Calculated properties

With r2SCAN+rVV10, we obtain for ZnInF₅·7H₂O (P-1, triclinic) an effective mass of electrons of 0.57 m_e. Calculations on Y₃Ga₅ZrO₁₄ (P321, trigonal) with DFT (r2SCAN) yield an effective mass of electrons of 0.44 m_e.